{"compound": "BP (F-43m) with a substitutional carbon concentration of 1.3×10²¹ cm⁻³ (3.12% of the boron sublattice)", "system": "periodically repeated neutral dopants, lattice constants fixed at the undoped r2SCAN values, no SOC", "method": "TASK on r²SCAN geometries", "remark": "the same calculation in HSE06 missed its lab check", "optical effective mass (undoped host with as many electrons in rigid bands) [m_e]": 0.387, "unscreened plasma energy (undoped host with as many electrons in rigid bands) [eV]": 2.19}
{"compound": "GaP (F-43m) with Sn on 1.56% of the Ga sites (3.9×10²⁰ cm⁻³)", "system": "periodic array of neutral dopants, at the undoped r2SCAN lattice, no spin-orbit coupling", "method": "r2SCAN", "remark": "the same calculation in HSE06 missed its lab check; the sampled k-points may miss some valleys", "optical effective mass (undoped host with as many electrons in jellium) [m_e]": 0.396, "unscreened plasma energy (undoped host with as many electrons in jellium) [eV]": 1.16}
{"compound": "HfS2 (P-3m1) with Cl on 2.08% of the S sites (6.2×10²⁰ cm⁻³)", "system": "bulk layered crystal, periodic array of neutral dopants, at the undoped r2SCAN+rVV10 lattice, no spin-orbit coupling", "method": "TASK on r²SCAN+rVV10 geometries", "remark": "the same calculation in HSE06 missed its lab check", "optical effective mass (undoped host with as many electrons in rigid bands) [m_e]": 0.707, "unscreened plasma energy (undoped host with as many electrons in rigid bands) [eV]": 1.10}
{"compound": "cubic BN (F-43m) with Mg at 6.25% of the B positions and a dopant density of 5.3 × 10²¹ /cm³", "system": "periodically repeated neutral dopants, lattice constants fixed at the undoped r2SCAN values, no SOC", "method": "HSE06 on r²SCAN geometries", "remark": "this method missed its lab check", "optical effective mass (undoped host with as many holes in rigid bands) [m_e]": 0.738, "unscreened plasma energy (undoped host with as many holes in rigid bands) [eV]": 3.15}
{"compound": "anatase TiO2 (I41/amd) with Ta on 6.25% of the Ti sites (1.8×10²¹ cm⁻³)", "system": "periodic array of neutral dopants, at the undoped r2SCAN lattice, no spin-orbit coupling", "method": "HSE06 on r²SCAN geometries", "remark": "this method missed its lab check", "optical effective mass (undoped host with as many electrons in rigid bands) [m_e]": 1.01, "unscreened plasma energy (undoped host with as many electrons in rigid bands) [eV]": 1.58}
{"compound": "Ce-substituted α-Ga₂O₃ (R-3c, 1.56% Ce on the Ga site, 6.5×10²⁰ cm⁻³)", "system": "periodically repeated neutral dopants, lattice constants fixed at the undoped r2SCAN values, no SOC", "method": "r2SCAN", "remark": "the same calculation in HSE06 missed its lab check; dopant states pin the Fermi level, so the carrier count is an estimate", "optical effective mass (undoped host with as many electrons in rigid bands) [m_e]": 0.303, "unscreened plasma energy (undoped host with as many electrons in rigid bands) [eV]": 0.858}
{"compound": "S-doped GaP (F-43m, 3.9×10²⁰ cm⁻³, 1.56% of P sites substituted)", "system": "periodically repeated neutral dopants, lattice constants fixed at the undoped r2SCAN values, no SOC", "method": "LAK on r²SCAN geometries", "remark": "the same calculation in HSE06 missed its lab check", "optical effective mass (undoped host with as many electrons in rigid bands) [m_e]": 0.400, "unscreened plasma energy (undoped host with as many electrons in rigid bands) [eV]": 1.15}